Calculated properties

r2SCAN+rVV10 gives the (110) surface of BaTe3O8 in P42/m a surface energy γ of 0.8 J m⁻².

r2SCAN gives Na3BiSb2Se6 in P-1, No. 2 (remark: without LO-TO splitting) an ω_max(Γ) of 203 1/cm.